formula & case & method & remark & Bader atomic charge q(Hf) in the electronic ground state [e] & net Bader charge of the core-ionized hafnium atom, core-hole charge included [e] \\
\hline
hydroxylated ($\bar{1}$11) face of monoclinic-phase HfO$_2$ bearing 2.3 terminal and 2.3 bridging OH groups per square nanometer & surface Hf atom (bonded to 6 O, and to O of the adsorbate; 1.6 Å below the adsorbate-free surface's top heavy atom) beside the adsorbed product of the step O-H* + Ir(acac)3 → O-Ir(acac)2* + Hacac, coverage 0.76 per nm² & r2SCAN on r2SCAN+rVV10 geometries & the product may have lower forms & 2.67 & 2.79 \\